Simulation summary

1. PdCu2Cs2Br6 in C2/m: r2SCAN+rVV10 ΔE(VB1–VB2) 0.02 eV
2. Cs2C2 in P-62m: r2SCAN meta-GGA ΔE(VB1–VB2) 0.11 eV
3. Bi3RbO4Br2 in Amm2: r2SCAN meta-GGA ΔE(VB1–VB2) 0.16 eV
4. Ge4Se3S in Pmn21: r2SCAN meta-GGA ΔE(VB1–VB2) 0.00 eV
5. RhGaCa2O5 in Cmc21: r2SCAN meta-GGA ΔE(VB1–VB2) 0.00 eV
6. BaK4Si3O9 in Ama2: r2SCAN meta-GGA ΔE(VB1–VB2) 0.00 eV
7. AgRbH2Cl4 in I222: r2SCAN+rVV10 ΔE(VB1–VB2) 0.52 eV
8. GaCuCOCl4 in P-1: r2SCAN+rVV10 ΔE(VB1–VB2) 0.00 eV
9. Zr4PrLa3O14 in R-3m: r2SCAN meta-GGA ΔE(VB1–VB2) 0.00 eV
10. Au3KS2 in P-3m1: r2SCAN+rVV10 ΔE(VB1–VB2) 0.00 eV
11. CuNa2Cs3As2 in P63/mmc: r2SCAN+rVV10 ΔE(VB1–VB2) 0.00 eV
12. TmPr2Cs3S6 in C2/m: r2SCAN+rVV10 ΔE(VB1–VB2) 0.00 eV
13. Mg3PtO8B2 in C2/m: r2SCAN meta-GGA ΔE(VB1–VB2) 0.19 eV
14. C10S2Cl6 in Pc: r2SCAN+rVV10 ΔE(VB1–VB2) 0.00 eV
15. NaCaAs in F-43m: r2SCAN+rVV10 ΔE(VB1–VB2) 0.00 eV
16. Tl2HgSe2O6 in R-3m: r2SCAN meta-GGA ΔE(VB1–VB2) 0.18 eV
17. C4H4O4Br2 in C2/c: r2SCAN+rVV10 ΔE(VB1–VB2) 0.00 eV
18. ErTb3K4S8 in R-3m: r2SCAN+rVV10 ΔE(VB1–VB2) 0.00 eV
19. Na3Y2B3O9 in Amm2: r2SCAN meta-GGA ΔE(VB1–VB2) 0.14 eV
20. OsEr4Br4 in C2/c: r2SCAN+rVV10 ΔE(VB1–VB2) 0.01 eV
21. GaGeSe in R-3m: r2SCAN+rVV10 ΔE(VB1–VB2) 0.03 eV
22. Li4Ge5O12 in P-1: r2SCAN meta-GGA ΔE(VB1–VB2) 0.00 eV
23. GaBi25O39 in P1: r2SCAN meta-GGA ΔE(VB1–VB2) 0.02 eV
24. KRbSb2O4 in C2: r2SCAN meta-GGA ΔE(VB1–VB2) 0.96 eV
25. K2CdI2Br2 in Ama2: r2SCAN+rVV10 ΔE(VB1–VB2) 0.00 eV
26. WBi14O24 in P1: r2SCAN meta-GGA ΔE(VB1–VB2) 0.01 eV
27. WY6O12 in R-3: r2SCAN meta-GGA ΔE(VB1–VB2) 0.00 eV
28. C24H22N8O8Zn in P-1: r2SCAN+rVV10 ΔE(VB1–VB2) 0.20 eV
29. Ba2TlO3Br in P4/nmm: r2SCAN meta-GGA ΔE(VB1–VB2) 0.00 eV
30. Zn(HSeO3)2·4H2O in C2/c: r2SCAN+rVV10 ΔE(VB1–VB2) 0.00 eV
31. AgCsGeF6 in P312: r2SCAN meta-GGA ΔE(VB1–VB2) 0.00 eV
32. Tl5SbO5 in Cmc21: r2SCAN meta-GGA ΔE(VB1–VB2) 0.00 eV